Simulation summary

SnWO4 (Pnna); r2SCANh; E_form -1.98 eV/atom [experimental value: SnWO4 (phase not stated): formation enthalpy = -1163 kJ/mol (298 K)]
tribarium silicate (Ba3SiO5) (I4/mcm, #140); HSE06; E_form -2.97 eV/atom
Mg2HgSeS2 (Cmc21, #36); r2SCAN+rVV10; E_form -1.13 eV/atom
CuPtSbS3 (P212121, #19); r2SCAN+rVV10; E_form -0.43 eV/atom
MgZnSnO4 (P4122, #91); r2SCAN+rVV10; E_form -2.20 eV/atom
Mg2Si2Sb3P (C2, #5); r²SCAN; E_form -0.20 eV/atom
cubic trimagnesium diphosphide; r2SCAN+rVV10; E_form -0.81 eV/atom [experimental value: formation enthalpy = -466 kJ/mol, or -0.966 eV/atom (cubic)]
Cs2N2F (C2/m, #12); r²SCAN; E_form -1.26 eV/atom
TiMo3N4 (Pm-3m); r²SCAN; E_form -0.56 eV/atom
NaYAs4O12 (C2/c); r2SCAN+rVV10; E_form -1.81 eV/atom
TaNb2C2 (C2/c, #15); r²SCAN; E_form -0.64 eV/atom
lithium orthoantimonate (Li3SbO4) (I-43m, #217); r²SCAN; E_form -1.98 eV/atom